Calculated properties

Crystal & Space group & Theory & Remark & E_form [eV/atom] \\
\hline
monoclinic TeSe₂ & C2 & r²SCAN & doubtful: it includes the strain energy of another functional's geometry & -0.01 \\